DFT results

Formula; Space group; System; Method; Result
TiMo3Co3NiSi4; Pm; -; r2SCAN; "shear modulus G 154 GPa; Young's modulus (Y) 386 GPa"
TlV4Se4S4; Cm; (001) surface, another cut; r2SCAN; specific surface energy 0.12 J m⁻²
Bi2MgCd2I3Br9; P31m; Bi-site Pb (Pb_Bi); the study of a defect (r2SCAN+rVV10, against HSE06's band edges); mid-gap defect formation energy in the most favourable chemical-potential limit 0.73 eV
CaCu5-type ThFe5; -; (11-22) surface; r2SCAN; specific surface energy 2.07 J m⁻²